DFT results

We ran ωB97M-V/SMD//B3LYP-D4 on Si-Si bond oxidation by H<sub>2</sub>O<sub>2</sub> in water (silicon cluster model Si(SiH<sub>3</sub>)<sub>2</sub>(OH)-SiH<sub>3</sub>) (explicit solvation by 3 extra waters, 1 molar etchant, oxidation in more than one elementary step) (remark: this method missed its lab check; in ωB97M-V/SMD it lies below a neighboring minimum, so is no barrier from that side) and found that its Gibbs energy of the first transition state relative to the separated reactants (Si-O forms and H transfer, 25 °C) is 78.3 kJ/mol.
When the aqueous cleavage of the Si-O bond of Si(OSiH3)3-OSiH3 (a cluster model of SiO2) by H3PO4 (3 further explicit waters, etchant at 1 mol/L, associative path) is calculated with r2SCAN-D4/SMD//B3LYP-D4 (remark: this method missed its lab check; in ωB97M-V/SMD it lies below a neighboring minimum, so is no barrier from that side), the Gibbs energy of the first transition state relative to the separated reactants (Si-O forms, 25 °C) is 61.0 kJ/mol and the Gibbs energy of the third transition state relative to the separated reactants (Si-O breaks, 25 °C) is 76.7 kJ/mol.
When HF attack on the germanium model cluster GeH(OH)<sub>2</sub>-GeH<sub>3</sub> with Ge–Ge bond rupture in aqueous solution (3 additional explicit H₂O, etchant at 1 mol L⁻¹, associative reaction path) is calculated with ωB97M-V/SMD//B3LYP-D4 (remark: this method missed its lab check; in ωB97M-V/SMD it lies below a neighboring minimum, so is no barrier from that side), the Gibbs energy of the first transition state relative to the separated reactants (Ge-F forms and 2 H transfers, 25 °C) is 54.4 kJ/mol and the Gibbs energy of the third transition state relative to the separated reactants (H transfer, 25 °C) is 128.0 kJ/mol.
When Si-O hydrolysis of Si(OH)<sub>3</sub>-OTi(OH)<sub>3</sub> (Ti silicate cluster) aided by H<sub>3</sub>PO<sub>4</sub>(aq) (3 additional explicit H₂O, etchant at 1 mol L⁻¹, associative reaction path) is calculated with ωB97M-V/C-PCM//B3LYP-D4 (remark: this method missed its lab check; in ωB97M-V/SMD it lies below a neighboring minimum, so is no barrier from that side; includes the metal's uptake of water; the metal may hold too few waters; forms with a further bridge, which can be much lower, were left out), the Gibbs energy of the first transition state relative to the separated reactants (Si-O forms, 25 °C) is 61.0 kJ/mol.